r2SCAN predicts that monoclinic BaAs₂ (P2₁/m, no. 11) has a mean Ba-site bond distance (CN = 10) of 3.463 Å.
rVV10 gives BaO4 (P2/m) a mean Ba-site bond distance (CN = 10) of 2.829 Å.